{"compound": "TiSrLiH6", "space_group": "F-43m", "system": "vanadium atom occupying a Ti lattice site, 1 in 4", "method": "DFT-PBEsol", "remark": "doubtful", "total spin magnetic moment of the cell [μB]": 5, "highest spin moment of any atom [μB]": 2.030}
{"compound": "CsCl (110) surface", "space_group": "Pm-3m", "system": "11.2 Å film", "method": "PBE+D4", "ionization energy [eV]": 5.16, "experimental value": "CsCl (Pm-3m): ionisation energy 7.71 eV (photoelectric threshold)"}
{"compound": "Pt3Sc2Si2", "space_group": "Pbam", "system": "neutral interstitial Si, 28-atom cell, from the pure elements", "method": "PET-OMat-S (machine-learned potential)", "ΔE_f [eV]": 2.69}
{"compound": "CoRhAl", "space_group": "P3m1", "system": "(11-20) surface, 5.4 Å film", "method": "DFT-PBEsol", "surface energy γ [J/m^2]": 2.20}